DFT-HSE06 gives the potassium magnesium zinc silicide K4MgZnSi2 (space group C2/m, monoclinic) a computed bandgap energy of 0.71 eV.
DFT-r2SCAN gives K2NaAgF6 (space group Fm-3m) a computed minimum direct band gap of 1.35 eV.